Computed values

Crystal	Symmetry	Method	Result
Ca2Mg2In2N	I41/amd	r2SCAN meta-GGA	mean Bader basin volume (Ca) 14.0 Å³; mean Bader basin volume (Mg) 8.1 Å³; mean Bader basin volume (In) 42.4 Å³; mean Bader basin volume (N) 21.1 Å³
La2YIr4Ge3	P-4m2	r2SCAN meta-GGA	permittivity at 633 nm (ε1) 11; permittivity at 633 nm (ε2) 14
TlCoCl4	P-1	r²SCAN+U+rVV10	hole mass (at 11° from [011]) 3.5 m_e; hole mass (at 8° from [1−11]) 6.8 m_e; hole mass (at 9° from [110]) 8.5 m_e
Ti5Mo4In	P4/mmm	r2SCAN meta-GGA	reflectance (450 nm) 52 %; reflectance (550 nm) 51 %; reflectance (633 nm) 54 %; reflectance (650 nm) 55 %
ordered IrSn0.25Si0.75	Pm	r2SCAN meta-GGA	field gradient Vzz (Sn) -13.2 ×10²¹ V/m²; field gradient's asymmetry (Sn) 0.34
Sc4Zr2In3N3	C2/c	r2SCAN meta-GGA	nearest neighbours (Sc–N) 2.23 Å; nearest neighbours (Zr–N) 2.24 Å; nearest neighbours (Zr–In) 3.14 Å
Ba3In5	Cmcm	r2SCAN meta-GGA	elastic constant (C44) 17.2 GPa; elastic constant (C55) 30.0 GPa; elastic constant (C66) 21.5 GPa
K2Cu2TeO6	C2/m	r2SCAN meta-GGA	nearest neighbours (Te–O) 1.92 Å; nearest neighbours (Cu–O) 1.98 Å; nearest neighbours (K–O) 2.58 Å